First-principles data

| compound | space group | theory | modulus of elasticity in shear [GPa] | elastic modulus (E) [GPa] | Poisson's ratio | density ρ [g/cm^3] | incompressibility K [GPa] | universal elastic anisotropy (AU) |
|---|---|---|---|---|---|---|---|---|
| Ni5GaAs | No. 123 | r2SCAN meta-GGA | 85.1 | 222 | 0.31 | 8.73 | 190 | 0.41 |
| TiMo3Ga2C2 | No. 156 | r2SCAN meta-GGA | 112 | 282 | 0.26 | 7.83 | 193 | 0.36 |